Simulation summary

* C-type yttrium sesquioxide, germanium–fluorine defect pair (Ge_Y–F_O), charge -1, spin 1/2, on the Y site with 6 O at a mean 2.28 Å, about C1 symmetry, nucleus: Ge with 2 O at 1.89 to 1.92 Å, part of the defect and with the most spin: PBEsol on HSE06 geometries (remark: the isotropic part lacks core polarization) isotropic ⁷³Ge hyperfine coupling a -58.3 MHz, axial ⁷³Ge hyperfine coupling b (A∥ = a + 2b) -26.1 MHz
* a bilayer of SnSSe (Se-Sn-S from the bottom) on SnS2 in AbC BcA stacking, sites lettered from the bottom, anions in capitals, strained to a common lattice: optB86b-vdW (remark: not checked against measurements) valence band maximum relative to the vacuum above -6.336 eV, conduction band minimum relative to the vacuum above -5.875 eV